| Compound | Space group | Case | Method | Result |
|---|---|---|---|---|
| GeZr3O8 | C222 | on the lattice of HfZr3O8 | DFT-PBE | mean nearest-neighbor separation 2.045 angstrom; avg. NN distance at the Ge site (6 neighbors) 2.002 angstrom |
| wurtzite ZnSe | P63mc | +2% biaxial strain in the (0001) plane, other dimensions held | DFT-PBE | mean nearest-neighbor separation 2.509 angstrom; minimum distance from Zn to its nearest neighbors 2.509 angstrom; longest Zn–X distance (X = first-shell neighbor) 2.521 angstrom |
| monoclinic zinc tin oxide (ZnSnO2) | #6 | (001)-plane biaxial strain: +1.5%, cell clamped out of plane | DFT-PBE | mean nearest-neighbor separation 2.048 angstrom; minimum distance from O to its nearest neighbors 2.000 angstrom; longest O–X distance (X = first-shell neighbor) 2.245 angstrom |
| orthorhombic calcium aluminum hafnium oxide (CaAl2HfO6) | #44 | ε = +2.4% along [100], all other strain components zero | DFT-PBEsol | mean nearest-neighbor separation 1.944 angstrom; minimum distance from Hf to its nearest neighbors 2.046 angstrom; longest Hf–X distance (X = first-shell neighbor) 2.098 angstrom |